DFT results

When a free-standing (001) film of 6 cation layers cut from monoclinic (P21/c) HfO2 (with 2 HF taken up on each face per 26 Å² cell) is calculated with r2SCAN on r2SCAN+rVV10 geometries (remark: not checked against measurements; sensitive to the arrangement of H), the absolute vacuum-level difference between the two surfaces is 0.58 eV.
We ran r2SCAN on r2SCAN+rVV10 geometries on a freestanding ZrO$_2$ membrane with (001) faces and 6 cation layers, derived from the tetragonal P42/nmc polymorph (indexing cell 3.6 Å × 3.6 Å × 5.2 Å, H$_2$O uptake of 4 per 26 Å² per side) (remark: not checked against measurements; it may have no barrier to the lower form; some molecules are loosely bound and turn easily; sensitive to the arrangement of H; only metastable) and found that its absolute vacuum-level difference between the two surfaces is 0.02 eV.
When a freestanding Hf$_{0.5}$Zr$_{0.5}$O$_2$ membrane with (110) faces and 6 cation layers, derived from the tetragonal P42/nmc polymorph (3.6 x 3.6 x 5.2 Å reference cell for hkl, interleaved Hf and Zr planes, top and bottom surfaces each with 3 H$_2$O adsorbed per 26 Å² cell) is calculated with r2SCAN on r2SCAN+rVV10 geometries (remark: not checked against measurements; some molecules are loosely bound and turn easily; sensitive to the arrangement of H), the absolute vacuum-level difference between the two surfaces is 0.32 eV.
When a free-standing rutile (P42/mnm) TiO$_2$(101) slab with 6 cation layers (2×1 supercell, 3 H$_2$O adsorbed on each surface per 50 Å² cell) is calculated with PBEsol on r2SCAN+rVV10 geometries (remark: not checked against measurements; sensitive to the arrangement of H), the absolute vacuum-level difference between the two surfaces is 0.07 eV.